DFT results

With r2SCAN meta-GGA, we obtain for Na3Tm3ZrS8 (R-3m) a valence-band separation Ev1 − Ev2 of 0.00 eV.
With r²SCAN+U+rVV10 shifted to the HSE06 gap, we obtain for YAgMnCl6 (#163) a refractive index for 589 nm light polarised normal to the c axis of 1.89 and a c-axis refractive index at 589 nm of 1.87.
Calculations on La2PdPt3In2 (#156) with r2SCAN meta-GGA yield a hyperbolic bandwidth of 0.00 eV and an average imaginary part of the interband relative permittivity (800–2500 nm) of 36.
With r2SCAN meta-GGA, we obtain for Sc2AgGa3 (#156) a N(EF) of 0.22 per eV per atom.
With r2SCAN meta-GGA, we obtain for Ba3B6O11F2 (#4) a stiffness matrix element C44 of 64.5 GPa, a stiffness matrix element C55 of 56.1 GPa, a stiffness matrix element C66 of 44.6 GPa, a stiffness matrix element C15 of 22.5 GPa, a stiffness matrix element C25 of 9.0 GPa and a stiffness matrix element C35 of 5.8 GPa.
Calculations on HfBi (#63) with r2SCAN meta-GGA yield a ΔEf of -0.2 eV per atom.
Calculations on TaTe2 (#187) with r²SCAN+rVV10 yield a density of states at the Fermi energy including spin-orbit interaction of 0.58 per eV per atom.
With r2SCAN meta-GGA, we obtain for Hf4AlC2S (#187) a mean atoms-in-molecules (AIM) basin volume for Hf of 13.3 Å³, a mean atoms-in-molecules (AIM) basin volume for Al of 24.5 Å³, a mean atoms-in-molecules (AIM) basin volume for C of 14.1 Å³ and a mean atoms-in-molecules (AIM) basin volume for S of 20.0 Å³.
With r2SCAN meta-GGA, we obtain for SrRuSn4 (#140) a mean Bader effective charge QB of Sr of 1.38 e, a mean Bader effective charge QB of Ru of -0.86 e and a mean Bader effective charge QB of Sn of -0.13 e.
Calculations on C10H8Br4Cu2S8 (#14) with r²SCAN+rVV10 yield a N(EF) of 0.19 per eV per atom.
Calculations on Hf8RhCu3 (P4/mmm) with r2SCAN meta-GGA yield a CIE L* of 77, a CIELAB a* of 0.00, a b* value of -1 and a CIELAB chroma C* of 1.
With r2SCAN meta-GGA, we obtain for Rb2Al2V2O9 (#2) a me* of 7.60 m0.